Calculated properties

crystal	system	functional	remark	defect level (+1/0) above the valence band edge of monolayer WS2 [eV]	(+1/0) thermodynamic charge transition level referenced to the conduction-band minimum of monolayer WS2, positive downward [eV]	Et − Ev (+1/0), a-HfO2 [eV]	EC − Et (+1/0, a-HfO2) [eV]
O vacancy near the interface of amorphous HfO2 on single-layer WS2	at a depth of 3.0 Å in amorphous HfO2 from interface 2, 4-fold coordinated by Hf	HSE06+D3(BJ)	one site in one model; one charge is only metastable; this method missed its lab check	2.37	-0.30	3.69	1.86